DFT results

Crystal	Symmetry	System	Functional	Remark	Vacuum work function [eV]
hexagonal intermetallic La6ZnBi2	#189	(10-10) slab, 22.4 Å film	HISS	-	2.74
monoclinic copper germanide (Cu5Ge)	#12	(100) slab, 3.8 Å film	SG4	doubtful	4.07
intermetallic WCr	-	(001) slab, about 12 Å thick, with Ta for the outermost W	hybrid DFT (HSE06)	-	4.45
orthorhombic intermetallic AuCu2Zn	#25	(110) slab, 6.5 Å film	vdW-DF-C09	-	4.68
orthorhombic Zr6N2O	#58	(001) slab, 19.5 Å film	vdW-DF2	-	3.49
trigonal intermetallic Mg3RhCu2	#164	(10-10) slab, 15.2 Å film	DFT (r2SCAN)	-	3.82
rhombohedral copper chromium disulfide	#160	(11-20) slab, 3.5 Å film	SCAN	-	5.08
monoclinic intermetallic La2PtGa	#11	(100) slab, 11.4 Å film	r2SCAN+SOC	-	3.15
monoclinic intermetallic TiCoNi4Al4	#8	(010) slab, 8.1 Å film	r2SCAN+rVV10	-	4.80
hexagonal MoSeTe	#186	freestanding sheet, 4 layers	r2SCAN+D3(BJ)	doubtful	3.54
CoCuAl	P21/m	(100) surface, 15.4 Å film	HSE03	-	4.45
trigonal intermetallic Mn2Ga2Sn	#164	(0001) slab, 14.9 Å film	DFT-LDA	-	4.78
hexagonal intermetallic TaSn2	#180	(0001) slab, 12.3 Å film	DFT (r2SCAN)	-	4.27
HfZr4Zn5	P4/mmm	(110) surface, 7.0 Å film	SOGGA	-	4.09
orthorhombic iridium palladium silicide (IrPdSi2)	#26	(010) slab, 12.1 Å film	hybrid DFT (HSE06)	doubtful	4.34
orthorhombic hafnium platinum silicide (HfPtSi2)	#31	(010) slab, 11.4 Å film	DFT-LDA	-	4.15
orthorhombic titanium zinc germanide (Ti2ZnGe3)	#38	(010) slab, 5.5 Å film	DFT (r2SCAN)	doubtful: the cells may differ in a second way, such as a distortion that only some of them made, so their differences needn't come from the stated change	4.52
orthorhombic intermetallic IrAl3	#63	(001) slab, 4.2 Å film	MS-B86bl	-	4.33
tetragonal intermetallic Nb5In	#123	(101) slab, 9.6 Å film	TASK	-	3.07
tetragonal PdTeI	#131	(001) slab, 11.2 Å film	DFT (PBEsol)	-	5.26
intermetallic Ni2InSn2	-	(100) slab, about 9 Å thick ({100} on the underlying tetragonal axes), with Si for the outermost Sn	hybrid DFT (HSE06)	-	4.67
intermetallic MoRuNi	-	(010) slab, about 8 Å thick (on the ordered crystal's own axes), with Ir for the outermost Ni	DFT (r2SCAN)	-	5.09
SrAgCu2Sb2	P-3m1	(10-10) surface, 7.6 Å film	DFT (r2SCAN)	-	4.70
orthorhombic zirconium niobium carbide (ZrNb2C2)	#71	(100) slab, 8.1 Å film	r2SCAN+SOC	-	3.37